Calculated properties

trigonal CrFeAs2 (P-3m1, No. 164) / PBEsol / magnetic moment per atom: 0.62 μB per atom
Rb3HI2 (P4/mmm) / PBE+D3(BJ) (remark: doubtful) / directional harmonic mean hole mass ⟨1/mh*⟩⁻¹: 3.402 mₑ
monoclinic ZrWSn2Se4S4 (C2/m, No. 12), +0.75% biaxial strain parallel to (100) / MS2 (remark: doubtful: the average over energy may be far from the value at the Fermi level itself, and can even change the other way) / D(E) averaged from about 0.4 eV below to about 0.4 eV above EF: 0.423 states/eV per atom
monoclinic ordered GaAs0.5P0.5 (Cm, No. 8), uniaxial strain ε = -1% along [001] / PBEsol / cell length a: 6.780 Å / b: 11.74 Å / cell parameter along the c axis: 6.377 Å / D_calc: 4.814 g cm⁻³ / average nearest-neighbour interatomic distance: 2.371 Å / minimum first-shell coordination distance d_min of P: 2.341 Å
hexagonal Mn3Ni3SbP2 (P-6, No. 174) / SevenNet-l3i5 (machine-learned potential) (remark: without LO-TO splitting) / highest phonon wavenumber at q = 0 (without LO–TO splitting): 403 1/cm
trigonal LaYO3 (P3m1, No. 156), uniaxial strain ε = +2% along [11-20] / PBEsol / static dielectric constant κ: 22.2 [experimental value: LaYO3 (Pnma): static permittivity 29 (film, La2O3 and Y2O3 combined 1:1)]
tetragonal CuPt (P4/mmm, No. 123), at 6 gigapascals / PBE (remark: doubtful) / D(E) averaged from about 0.2 eV below to about 0.2 eV above EF: 0.874 states/eV per atom
cubic CoAl3 (Pm-3m, No. 221) / PBEsol / atomic volume: 13.3 Å3/atom
AlInN2 (P2/m), P2/m order with 67% unlike pairs / PBE0@PBE / calculated Eg (direct): 3.704 eV [experimental value: Al0.5In0.5N (alloy, wurtzite, P63mc): optical gap 2.56 eV (film, sputtered on sapphire, degenerate n-type 10^20-10^21 cm-3, Burstein-Moss shifted)]
tetragonal In2AlN3 (I-4m2, No. 119) / vdW-DF-cx / calculated Eg (direct): 0.532 eV
monoclinic Sc2AlGaSiO8 (Cm, No. 8), +1% biaxial strain parallel to (010) / PBEsol / atomic volume: 10.5 Å3/atom
monoclinic Nb3AsP2 (Cc, No. 9) / HSE06 (remark: doubtful: it includes the strain energy of another functional's geometry) / energy per atom referenced to the C2 atomic arrangement: 1.464 meV atom⁻¹
orthorhombic CdCl2 (Pnnm, No. 58) / PBEsol / D_calc: 4.168 g cm⁻³ / average nearest-neighbour interatomic distance: 2.597 Å / cell length a: 5.965 Å / b: 6.318 Å / cell parameter along the c axis: 3.875 Å / ⟨dNN⟩ (Cd site, 6-fold coordination): 2.623 Å [experimental value: CdCl2 (C19, R-3m): density 4.047 g/cm³]
rhombohedral ordered Ge1.5Si1.5N4 (R3, No. 146) / LDA / electron effective mass m*: 0.41 mₑ
hexagonal BAs (P63/mmc, No. 194), +3% biaxial strain parallel to (0001) / r2SCAN+rVV10 / strain energy per atom: 43.40 meV atom⁻¹ / average in-plane stress (σxx + σyy)/2 (tensile > 0): 11.70 GPa
face-centered cubic Li, +3% biaxial strain parallel to (111) / PBEsol / cell length a: 4.387 Å / D_calc: 0.546 g cm⁻³ / average nearest-neighbour interatomic distance: 3.057 Å / minimum first-shell coordination distance d_min of Li: 3.057 Å / maximum distance from Li to its first-shell neighbors: 3.147 Å / strain perpendicular to the (111) plane: -1.494 % [experimental value: unstrained Li (ccp, Fm-3m): density 0.5445 g/cm³ (78 K); unstrained Li (fcc A1, Fm-3m): a = 4.4 Å (cold-worked at 78 K)]
hexagonal ZrScInC (P-6m2, No. 187), (10-10) biaxial strain, ε∥ = -3%, ε⊥ = 0 / r2SCAN / average nearest-neighbour interatomic distance: 2.464 Å / minimum first-shell coordination distance d_min of Sc: 2.290 Å / maximum distance from Sc to its first-shell neighbors: 2.330 Å
trigonal InCu2 (P-3m1, No. 164) / PBE / calculated VBM–CBM gap: 0.00 eV
cubic CuAlCr4S8 (F-43m, No. 216), at 4 gigapascals / SCAN / calculated VBM–CBM gap: 0.46 eV
hexagonal ordered CdS0.5Te0.5 (P63mc, No. 186) / PBEsol (remark: without LO-TO splitting) / highest phonon wavenumber at q = 0 (without LO–TO splitting): 277 1/cm
orthorhombic Ti3NbSi2Ge2 (Pmmm, No. 47), at 8 gigapascals / r2SCAN / D(E) averaged from about 0.2 eV below to about 0.2 eV above EF: 0.526 states/eV per atom
BN, two-dimensional crystal, -1.2% uniaxial strain along the shortest lattice vector / LDA / strain energy per atom: 3.792 meV atom⁻¹ / uniaxial stress (tension positive): -3.496 N/m
hexagonal TaReS2Te2 (P-6m2, No. 187) / PBE / D(E) averaged from about 0.2 eV below to about 0.2 eV above EF: 0.565 states/eV per atom
rhombohedral K5CuSb2 (R-3m, No. 166) / LDA (remark: doubtful) / directional harmonic mean hole mass ⟨1/mh*⟩⁻¹: 1.046 mₑ
Na4Sb3Br3 (Cm) / PBE / atomic volume: 32.8 Å3/atom
Mo2SSe3 (P-3m1), P-3m1 order with 20% unlike pairs / MS2 (remark: doubtful: it includes the strain energy of another functional's geometry) / formation enthalpy: -0.73 eV atom⁻¹
fluorite-type CoSi2, uniaxially strained by +1% along [111], zero transverse strain / PBEsol (remark: without LO-TO splitting) / highest phonon wavenumber at q = 0 (without LO–TO splitting): 340 1/cm
tetragonal Au4VO4 (I-42m, No. 121), uniaxial strain ε = +1% along [001] / PBEsol / cell length a: 8.122 Å / cell parameter along the c axis: 4.068 Å / D_calc: 11.17 g cm⁻³ / average nearest-neighbour interatomic distance: 1.957 Å / minimum first-shell coordination distance d_min of O: 1.733 Å / maximum distance from O to its first-shell neighbors: 1.733 Å
D022 NbAl3 / PET-OMAD-S (machine-learned potential) / formation enthalpy: -0.42 eV atom⁻¹
trigonal SnCdHgSe3 (P3m1, No. 156) / r2SCAN+SOC / atomic volume: 31.8 Å3/atom
rhombohedral InAlO3 (R3c, No. 161) / SevenNet-0+D3(BJ) (machine-learned potential) / G_VRH: 86.94 GPa / Young's modulus (Voigt–Reuss–Hill average): 222.8 GPa / elastic tensor component C11: 343.4 GPa / elastic tensor component C12: 149.3 GPa / elastic tensor component C13: 94.27 GPa / elastic tensor component C33: 222.2 GPa
3R-WS2 (R3m) / PBE0@PBE / calculated Eg (direct): 3.089 eV [experimental value: smallest direct gap 2.06 eV (3R, 77 K, A exciton transition energy, exciton binding not added)]